DFT results

bare W(110), one impact of a neutral 25 eV Ar atom, incident along the normal, on a line that passes 0.87 Å from W at the top and 0.84 Å from W 2.1 Å below the top, slab at 0 K, depths below the host's highest atom, negative above it / r2SCAN molecular dynamics (remark: one trajectory, not a mean) / projectile d$_{NN}$ (t = 1.2 fs): 4.26 Å / projectile d$_{NN}$ (t = 7.1 fs): 3.63 Å / projectile d$_{NN}$ (t = 13 fs): 3.00 Å / projectile d$_{NN}$ (t = 19 fs): 2.39 Å / projectile d$_{NN}$ (t = 25.3 fs): 1.81 Å / projectile d$_{NN}$ (t = 30 fs): 1.60 Å
Cl-terminated Si(100)-(2×1) (one Cl per dimer atom), one impact of a neutral 5 eV Cl atom, incident along the normal, aimed at a point 0.1 Å from the highest Si atom, on a line that passes 0.75 Å from Cl 1.9 Å above the top and 0.10 Å from Si at the top, slab at 0 K, depths below the host's highest atom, negative above it / r2SCAN molecular dynamics (remark: one trajectory, not a mean) / projectile d$_{NN}$ (t = 1.3 fs): 3.71 Å / projectile d$_{NN}$ (t = 13.1 fs): 3.10 Å / projectile d$_{NN}$ (t = 24.9 fs): 2.50 Å / projectile d$_{NN}$ (t = 37.4 fs): 1.96 Å / projectile d$_{NN}$ (t = 44.2 fs): 1.85 Å / projectile d$_{NN}$ (t = 60 fs): 2.32 Å